Computed values

DFT-r2SCAN run on O7SbY3 (space group P-1, triclinic) finished: one-dimensional r.m.s. amplitude of vibration of yttrium atoms at 298 K = 0.065 Å, one-dimensional r.m.s. amplitude of vibration of antimony atoms at 298 K = 0.052 Å, one-dimensional r.m.s. amplitude of vibration of oxygen atoms at 298 K = 0.079 Å
DFT-r2SCAN run on Bi12O20Ti (space group I23, cubic) finished: lattice vibrational free energy at 50 K = 49 meV atom⁻¹, lattice vibrational free energy at 100 K = 45 meV atom⁻¹, lattice vibrational free energy at 200 K = 28 meV atom⁻¹, lattice vibrational free energy at 298 K = 3 meV atom⁻¹, lattice vibrational free energy at 600 K = -114 meV atom⁻¹, lattice vibrational free energy at 1000 K = -326 meV atom⁻¹
r²SCAN+rVV10 run on β-ClNZr, at 600 K finished: κL along a = 9.6 W/mK, κ_lat (b axis) = 9.6 W/mK, LTC along the c-axis = 0.99 W/mK
r²SCAN+rVV10 run on BiInSe2 (space group C2/m, monoclinic) finished: density of states at the Fermi level with spin-orbit coupling = 0.04 per eV per atom
r²SCAN+rVV10 run on AgS2 (space group C2/m, monoclinic), at 300 K finished: κL along a = 1.8 W/mK, κ_lat (b axis) = 7.0 W/mK, LTC along the c-axis = 1.2 W/mK
r²SCAN+U and HSE06 run on CdMoO6P (space group P21/c, monoclinic) finished: wavenumber of the highest-lying longitudinal polar phonon = 1180 cm^-1
DFT-r2SCAN run on AlInO6Te (space group P-31c, trigonal) finished: one-dimensional r.m.s. amplitude of vibration of indium atoms at 298 K = 0.061 Å, one-dimensional r.m.s. amplitude of vibration of aluminum atoms at 298 K = 0.061 Å, one-dimensional r.m.s. amplitude of vibration of tellurium atoms at 298 K = 0.050 Å, one-dimensional r.m.s. amplitude of vibration of oxygen atoms at 298 K = 0.069 Å
DFT-HSE06 run on In2Se3 (space group I41md, tetragonal) finished: ε∞ = 5.10, index of refraction = 2.26, optical anisotropy Δn = 0.058, normal-incidence reflectivity from ε∞ = 0.149, electronic polarizability = 22.9 Å³ per formula unit; vs lab value: In2Se3 (phase not stated): electronic permittivity 9.53
DFT-r2SCAN run on ordered CuIn0.5Al0.5Se1.5S0.5 (space group P1, triclinic), at 300 K finished: third- to second-order force ratio F3/F2 in percent at classical thermal displacements = 22, four-phonon percentage of the total scattering rate of heat-carrying phonons = 14, wave-like tunneling share of κL in percent = 2
r²SCAN + spin-orbit coupling run on barite-type BaO4Se, free carriers (electrons) finished: Seebeck coefficient at 900 K and a carrier concentration of 1e+18 cm⁻³ = -566 uV/K, Seebeck coefficient at 900 K and a carrier concentration of 1e+19 cm⁻³ = -369 uV/K, Seebeck coefficient at 900 K and a carrier concentration of 1e+20 cm⁻³ = -183 uV/K, Seebeck coefficient at 900 K and a carrier concentration of 1e+21 cm⁻³ = -57 uV/K
DFT-r2SCAN run on Si3V5 (space group I4/mcm, tetragonal), at 600 K finished: third- to second-order force ratio F3/F2 in percent at classical thermal displacements = 18, four-phonon percentage of the total scattering rate of heat-carrying phonons = 8, wave-like tunneling share of κL in percent = 7
HSE06 + spin-orbit coupling run on As4IKO6 (space group P6/mmm, hexagonal), free carriers (electrons) finished: Seebeck coefficient at 300 K and a carrier concentration of 1e+18 cm⁻³ = -481 uV/K, Seebeck coefficient at 300 K and a carrier concentration of 1e+19 cm⁻³ = -291 uV/K, Seebeck coefficient at 300 K and a carrier concentration of 1e+20 cm⁻³ = -144 uV/K, Seebeck coefficient at 300 K and a carrier concentration of 1e+21 cm⁻³ = -45 uV/K